We ran r2SCAN on an O atom (bonded to 2 In and 1 Ga; 3.99 Å from the defect) at interstitial H (charge +1; as a hydroxyl; nearest metals In at 2.4 Å, In at 2.6 Å, In at 2.7 Å, Zn at 2.7 Å and In at 3.1 Å) in amorphous In-Ga-Zn oxide (In:Ga:Zn = 4:1:1) (remark: such values missed their lab check; a learned potential made the glass) and found that its ¹⁷O quadrupolar coupling constant C_Q is 4.46 MHz and its quadrupole asymmetry parameter η is 0.74.
When p-toluidine adsorbed on clean (110) surface of tungsten (1.13 nm² cell) is calculated with r2SCAN+rVV10, the energy change on adsorption of the intact molecule (negative if bound) is -3.79 eV.